DFT results

According to hybrid DFT (HSE06), BeCN2 in Cmc2_1 has a calculated bandgap energy of 2.0 eV.
At the r2SCAN+rVV10 level, InLaSe2 in R-3m shows a ρ of 5.47 g/cc, an energy above the convex hull of competing phases of 106 meV per atom and a cohesive energy of 4.60 eV/atom.
At the DFT (r2SCAN) level, Al22Co7O40 in C2 shows a V/N of 9 Å³/atom.
At the DFT (r2SCAN) level, NiP6Pt2 in Pbca shows a ΔHf of -0.7 eV/atom.
According to DFT (r2SCAN), a (011)-oriented Os2PTb surface in P2_1/c has a surface energy of 1.6 J/m2.
According to DFT (r2SCAN), Al5LiSb4Te2 in C2 has a magnetic moment per atom of 0.0 μB/atom.
At the r2SCAN+U level, Ge3Mg3O12V2 in R3 shows a K0 of 195 GPa.
According to HSE06+D3, AsCu3S4 in I-42m has a magnetic moment per atom of 0.0 μB/atom.
At the r2SCAN+U level, Li4Mn9O20 in P-1 shows a ρ of 4.10 g/cc and an energy above the convex hull of competing phases of 25 meV per atom.
According to DFT (r2SCAN), a (001)-oriented AlCsGeO4 surface in P2_1 has an E_vac − E_VBM of 5.7 eV.
According to DFT (r2SCAN), N2O3Zr3 in Cmcm has a ΔHf of -2.9 eV/atom.
At the r2SCAN+U level, LaFe2O5 in Pbam shows a calculated bandgap energy of 0.0 eV.
At the r2SCAN+rVV10 level, Ca3NiP2 in Pnma shows a shear modulus of elasticity of 38 GPa and a Young's modulus E of 95 GPa.
At the DFT (r2SCAN) level, C26Sc6Zr21 in Fm-3m shows a V/N of 13 Å³/atom.
At the DFT (r2SCAN) level, Ta2RhAu in P4/nmm shows a ρ of 16.51 g/cc, an energy above the convex hull of competing phases of 71 meV per atom, a cohesive energy of 6.47 eV/atom and an electronic DOS g(EF) of 0.82 per eV per atom.
At the r2SCAN+rVV10 level, AlNaS2 in R-3m shows a calculated bandgap energy of 3.1 eV.
According to DFT (r2SCAN), a (001)-oriented HfPbS3 surface in Pnma has a surface energy of 0.1 J/m2.
According to r2SCAN+rVV10, As6Bi2Pt21 in Fm-3m (nonmagnetic calculation) has a ΔHf of 0.0 eV/atom.
At the r2SCAN+rVV10 level, Br3ScTb in Pbam (remark: 4f levels left out) shows a calculated bandgap energy of 0.7 eV.
According to DFT (r2SCAN), a (010)-oriented Pd2PtTi2 surface in Cmcm has an E_vac − EF of 4.4 eV.
At the r2SCAN+rVV10 level, AlAs8Na9Ti3 in P1 shows a K0 of 31 GPa.
At the DFT (r2SCAN) level, NbRbSb2Si10Ti4Zr in Imm2 shows a ΔHf of -0.5 eV/atom.
At the DFT (r2SCAN) level, SrCuZnGaS4 in P31 shows a ΔHf of -1.2 eV/atom.
According to DFT (r2SCAN), a neutral Ge-site vacancy (V_Ge) in GeLi2O3 in Cmc2_1 (Ge-rich growth conditions) has a defect formation energy of 8.4 eV.
According to r2SCAN+rVV10, Pr4Bi2O in I4/mmm has a ΔHf of -1.5 eV/atom.
At the r2SCAN+rVV10 level, HoLi2Te4Y in P2/m shows a shear modulus of elasticity of 25 GPa and a Young's modulus E of 62 GPa.
At the DFT (r2SCAN) level, CsMn6Ir4As2 in I4/mmm shows a V/N of 18 Å³/atom.
At the DFT (r2SCAN) level, the (10-11) surface of AlSiCN in P3m1 (remark: may be polar) shows a surface energy of 3.3 J/m2.
At the DFT (r2SCAN) level, Cr3Ir2Au2 in P4/mmm shows a ΔHf of -0.2 eV/atom.
According to DFT-PBEsol, InLu4Te3 in P2/c has a shear modulus of elasticity of 32 GPa and a Young's modulus E of 82 GPa.
At the hybrid DFT (HSE06) level, AlAs2K3LiMgSb in Ibam shows a calculated smallest direct band-gap energy Eg,dir of 1.79 eV and a calculated SOC-corrected band gap of 1.67 eV.
At the hybrid DFT (HSE06) level, Cu3Ga4PS6 in R3 shows a calculated smallest direct band-gap energy Eg,dir of 2.27 eV and a calculated SOC-corrected band gap of 2.26 eV.